| crystal | symmetry | system | functional | remark | calculated maximum bandgap in the neighbourhood of the Fermi energy [eV] | calculated ε(lowest unoccupied) − ε(highest occupied) [eV] | total spin magnetic moment of the cell [μ_B] | largest on-site spin moment [μ_B] |
|---|---|---|---|---|---|---|---|---|
| orthorhombic K₂NaAlP₂ | Ibam | barium substitutional on potassium (Ba_K), on 1 of 8 sublattice sites | DD-r2SCANH | doubtful: the moment doesn't fit the electron count, so bands are partly filled on this k-mesh | 2.106 | 0.000 | 0.750 | 0.113 |